Calculated properties

| formula | space group | case | method | remark | result |
|---|---|---|---|---|---|
| Ta₂N | P3̄1m, #162 | C interstitial migration, resting configuration: C substituting for N, displaced N atom pushed off its site, maximum-diffusivity direction within the (001) plane, P_CH₄ = P_H₂ = 1 bar, dilute solution assumed, no compound formed | RPBE + harmonic transition-state theory on rescaled r²SCAN geometries and vibrations | not checked against measurements; the lowest interstitial has a host atom off its site, which may take a high barrier to reach; in the undisturbed crystal it would dissolve less, bind to vacancies more strongly and perhaps move faster; reaching this path from the most stable site may cost more | log10 of the permeability in atoms/(m s) (100 °C) -26.0 |
| Mo3Si | Pm-3n | C migration by the interstitial mechanism, under 1 bar each of CH4 and H2, as if the solution stayed dilute and no compound formed | RPBE + harmonic transition-state theory on rescaled r²SCAN geometries and vibrations | not checked against measurements | log10 of the permeability in atoms/(m s) (100 °C) -35.4; log10 of the permeability in atoms/(m s) (400 °C) -7.1; log10 of the permeability in atoms/(m s) (800 °C) 6.2 |
| WC | P6̄m2, #187 | Br interstitial migration, resting configuration: Br substituting for C, displaced C atom pushed off its site, maximum-diffusivity direction within the (001) plane, P_HBr = P_H₂ = 1 bar, dilute solution assumed, no compound formed | RPBE + harmonic transition-state theory on rescaled r²SCAN geometries and vibrations | not checked against measurements; the small cell strains the interstitial, raising its energy; the small cell strains the saddle, raising its energy; one saddle of the network is mostly a move of host atoms, with an assumed prefactor; a lower path may have been missed | log10 of the permeability in atoms/(m s) (100 °C) -217.5; log10 of the permeability in atoms/(m s) (400 °C) -113.2; log10 of the permeability in atoms/(m s) (800 °C) -64.7 |
| Ta | Im3̄m, #229 | N interstitial migration, P_N₂ = 1 bar, hypothetical dilute solution with compound formation suppressed | PBEsol + harmonic transition-state theory on rescaled r²SCAN geometries and vibrations | the same calculation in r2SCAN missed its lab check on diffusivities; beyond the dilute limit, so only a formal value | log10 of the permeability in atoms/(m s) (100 °C) 35.1; log10 of the permeability in atoms/(m s) (400 °C) 27.5; log10 of the permeability in atoms/(m s) (800 °C) 24.1 |
| ScAl | Pm-3m | S migration by the interstitial mechanism, under 1 bar each of H2S and H2, as if the solution stayed dilute and no compound formed | r²SCAN + harmonic transition-state theory | not checked against measurements; the whole cell distorts at a saddle, so it may depend much on the cell's size; beyond the dilute limit, so only a formal value | log10 of the permeability in atoms/(m s) (100 °C) 8.5; log10 of the permeability in atoms/(m s) (400 °C) 13.7; log10 of the permeability in atoms/(m s) (800 °C) 16.2 |
| TaSi₂ | P6₂22, #180 | P interstitial migration, P kicks out Si and occupies its site en route, parallel to [001], the direction of fastest transport, in 1 bar PH₃ + 1 bar H₂, dilute-solution approximation, ignoring compound precipitation | PBEsol + harmonic transition-state theory on rescaled r²SCAN geometries and vibrations | not checked against measurements; one saddle of the network is mostly a move of host atoms, with an assumed prefactor | log10 of the permeability in atoms/(m s) (100 °C) -38.0; log10 of the permeability in atoms/(m s) (400 °C) -11.0; log10 of the permeability in atoms/(m s) (800 °C) 1.6 |
| VSi₂ | P6₂22, #180 | S interstitial migration, kick-out of Si by S, fastest direction within the (001) plane, 1 bar each of H₂S and H₂, dilute limit, no compound formation | r²SCAN + harmonic transition-state theory | not checked against measurements; an unconverged hop may be higher; reaching this path from the most stable site may cost more | log10 of the permeability in atoms/(m s) (100 °C) -64.6; log10 of the permeability in atoms/(m s) (400 °C) -27.3; log10 of the permeability in atoms/(m s) (800 °C) -9.9 |
| TiB2 | P6/mmm | Cl migration by the interstitial mechanism, in the fastest direction, within the (001) plane, under 1 bar of Cl2, as if the solution stayed dilute and no compound formed | PBEsol + harmonic transition-state theory on rescaled r²SCAN geometries and vibrations | not checked against measurements; one hop wasn't confirmed by a DFT saddle, so a barrier may be higher | log10 of the permeability in atoms/(m s) (100 °C) -152.7; log10 of the permeability in atoms/(m s) (400 °C) -76.9; log10 of the permeability in atoms/(m s) (800 °C) -41.7 |